## trigonal Ac2GeI2 in P-3m1
r2SCAN+rVV10 results
nearest neighbours (Ac–Ge): 3.19 Å
nearest neighbours (Ac–I): 3.42 Å

## orthorhombic Pd3CuAg2 in Cmmm
r2SCAN results
nearest neighbours (Pd–Cu): 2.63 Å
nearest neighbours (Pd–Ag): 2.71 Å
nearest neighbours (Ag–Ag): 2.80 Å

## Th2NiB10 in Pbam
r2SCAN results
nearest neighbours (B–B): 1.67 Å
nearest neighbours (Ni–B): 2.11 Å
nearest neighbours (Th–B): 2.90 Å

## monoclinic KNaV2O6 in C2/c
r2SCAN results
nearest neighbours (V–O): 1.64 Å
nearest neighbours (Na–O): 2.37 Å
nearest neighbours (K–O): 2.69 Å

## tetragonal Co2ZnGe in P4/mmm
r2SCAN results
nearest neighbours (Co–Ge): 2.47 Å
nearest neighbours (Co–Zn): 2.47 Å

## tetragonal SrLaPd5Ge2 in P4/mmm
r2SCAN results
nearest neighbours (Pd–Ge): 2.46 Å
nearest neighbours (Pd–Pd): 3.01 Å
nearest neighbours (Sr–Pd): 3.01 Å
nearest neighbours (La–Pd): 3.25 Å

## orthorhombic Sr2RhPtAl4 in Amm2
r2SCAN results
nearest neighbours (Rh–Al): 2.53 Å
nearest neighbours (Pt–Al): 2.56 Å
nearest neighbours (Sr–Rh): 3.03 Å
nearest neighbours (Sr–Pt): 3.07 Å

## Er6Zn23Ge in Fm-3m
r2SCAN results
nearest neighbours (Zn–Zn): 2.57 Å
nearest neighbours (Er–Ge): 2.74 Å

## orthorhombic Ca3Ni2Zn9 in Immm
r2SCAN results
nearest neighbours (Zn–Zn): 2.47 Å
nearest neighbours (Ni–Zn): 2.50 Å
nearest neighbours (Ca–Zn): 2.95 Å
nearest neighbours (Ca–Ni): 2.99 Å

## MgNi2O3 in P-3m1
r2SCAN+U results
nearest neighbours (Mg–O): 2.09 Å
nearest neighbours (Ni–O): 2.10 Å

## CaSc2Ru in P4/mmm
r2SCAN results
nearest neighbours (Sc–Ru): 2.76 Å
nearest neighbours (Ca–Ca): 3.26 Å

## cubic Cu7Sn in Fm-3m
r2SCAN results
nearest neighbours (Cu–Cu): 2.62 Å
nearest neighbours (Cu–Sn): 2.62 Å

## monoclinic CsSb2F7 in C2/c
r2SCAN results
nearest neighbours (Sb–F): 1.96 Å
nearest neighbours (Cs–F): 3.13 Å

## LaCo5 in Cmmm
r2SCAN results
nearest neighbours (Co–Co): 2.41 Å
nearest neighbours (La–Co): 2.94 Å

## monoclinic Ag2CuBr6 in P21/c
r2SCAN+rVV10 results
nearest neighbours (Cu–Br): 2.40 Å
nearest neighbours (Ag–Br): 2.56 Å

## Sc2FeGa3 in P-1
r2SCAN results
nearest neighbours (Fe–Ga): 2.42 Å
nearest neighbours (Sc–Ga): 2.88 Å

## orthorhombic Ni5GaP2 in Immm
r2SCAN results
nearest neighbours (Ni–P): 2.18 Å
nearest neighbours (Ni–Ga): 2.53 Å

## rhombohedral Cs2CeGe2O6 in R-3m
r2SCAN+U results
nearest neighbours (Ge–O): 1.77 Å
nearest neighbours (Ce–O): 2.26 Å
nearest neighbours (Cs–O): 3.16 Å

## monoclinic SrBe2MnF8 in C2/m
r2SCAN+U results
nearest neighbours (Be–F): 1.52 Å
nearest neighbours (Mn–F): 2.04 Å
nearest neighbours (Sr–F): 2.48 Å

## FrNiI3 in P63/mmc
r2SCAN+U+rVV10 results
nearest neighbours (Ni–I): 2.78 Å
nearest neighbours (Fr–I): 4.03 Å

## Zr4InPN2 in P-6m2
r2SCAN results
nearest neighbours (Zr–N): 2.28 Å
nearest neighbours (Zr–P): 2.63 Å
nearest neighbours (Zr–In): 3.13 Å

## tetragonal Rb2NpO4 in I4/mmm
r2SCAN+U results
nearest neighbours (Np–O): 1.90 Å
nearest neighbours (Rb–O): 2.92 Å

## triclinic CuMn5(PO4)6 in P1
r2SCAN+U results
nearest neighbours (P–O): 1.48 Å
nearest neighbours (Mn–O): 1.81 Å
nearest neighbours (Cu–O): 1.91 Å

## orthorhombic ZrNb3B4 in Pmm2
r2SCAN results
nearest neighbours (B–B): 1.86 Å
nearest neighbours (Nb–B): 2.40 Å
nearest neighbours (Zr–B): 2.49 Å